formula; symmetry; theory; Curie temperature (Tc) [K]; molecular-field ordering temperature [K]; Weiss constant θ [K]; magnon energy bandwidth [meV]
Sc2PtSi2; C2/m, monoclinic; r²SCAN; 116; 168; 168; 246